At the Boltzmann equation in r²SCAN+U level, orthorhombic trinickel bis(arsenate) (remark: without scattering by spins) shows a ratio of the best direction's lattice thermal conductivity to the worst's at 300 K by the Boltzmann equation in r2SCAN+U of 1.28, a lattice thermal conductivity in its worst direction at 300 K by the Boltzmann equation in r2SCAN+U of 13.02 W/(m K) and a mean lattice thermal conductivity in r2SCAN+U at 300 K of 14.8 W/(m K). At the Boltzmann equation in r²SCAN+rVV10 level, ordered Mg0.25Cd0.5Zn0.25Te in I-4 shows a share of the lattice thermal conductivity that is tunnelling between modes at 300 K by the Boltzmann equation in r2SCAN of 1.55 %, a ratio of the best direction's lattice thermal conductivity to the worst's at 300 K by the Boltzmann equation in r2SCAN of 1.09, a lattice thermal conductivity in r2SCAN with dispersion forces at 300 K in the worst direction of 4.43 W/(m K), a mean width of the phonons, as a share of their frequency, at 300 K by the Boltzmann equation in r2SCAN of 1.47 % and a mean lattice thermal conductivity at 300 K by the Boltzmann equation in r2SCAN of 4.71 W/(m K). At the r²SCAN+U level, Co3Cu3Te2O12 in R-3 shows a calculated Kane energy of the transition across the least direct gap of 0.00 eV, a calculated height of the onset of absorption above the band gap of 0.23 eV, a birefringence at 589 nm of 0.182 and a refractive index at 589 nm of 2.38. According to r2SCAN, magnesium tellurite in R-3 has a shear modulus of 19 GPa and a Young's modulus of 50 GPa. At the HSE06 level, ordered Mg0.75Hg0.25Te in I-42m shows a calculated band gap of 2.24 eV. According to r²SCAN+rVV10, Sb3Te2 in R-3m has a spin polarisation of the current, negative for the minority spin of 0.00 %, a root-mean-square Fermi velocity of 7.60 10⁵ m/s, a lowest plasma frequency of any direction of 4.59 eV, a resistivity times mean free path of 16.0 10⁻¹⁶ Ω m², a resistivity times mean free path, along the best axis of 15.2 10⁻¹⁶ Ω m² and a resistivity times mean free path, along the worst axis of 17.9 10⁻¹⁶ Ω m². At the PBEsol level, PtSbTe in P2_13 shows an energy of formation of -0.42 eV per atom. According to Boltzmann equation in r²SCAN+rVV10, with Cs's mass set to 39.1, CsK2SnTe3 in P21/c (temperature: 300, mass of: Cs, mass: 39.1) has a share of the lattice thermal conductivity that is tunnelling between modes at 300 K by the Boltzmann equation in r2SCAN, with one element's mass changed of 46.00 %, a share of the heat-carrying phonons' scattering that is by four-phonon collisions at 300 K by the Boltzmann equation in r2SCAN, with one element's mass changed of 20.0 %, a free path beyond which half of the heat is carried at 300 K by the Boltzmann equation in r2SCAN, with one element's mass changed of 8.1 nm, a lattice thermal conductivity along a at 300 K by the Boltzmann equation in r2SCAN, with one element's mass changed of 0.23 W/(m K), a lattice thermal conductivity along b at 300 K by the Boltzmann equation in r2SCAN, with one element's mass changed of 0.23 W/(m K) and a lattice thermal conductivity along c at 300 K by the Boltzmann equation in r2SCAN, with one element's mass changed of 0.24 W/(m K).